Simulation summary

crystal & functional & work of interfacial separation [J m⁻²] & minimum interfacial distance [Å] & interface dipole Δ [eV] \\
\hline
hexagonal CdBr2(0001) [4H polytype] grown on InSe(0001) (P-6m2) & r2SCAN+rVV10 & 0.229 & 3.91 & -0.0867 \\
rhombohedral KYS2(0001) grown on rhombohedral KHoS2(0001), coincidence cell 2 & r2SCAN+rVV10 & 1.41 & 3.16 & -0.00587 \\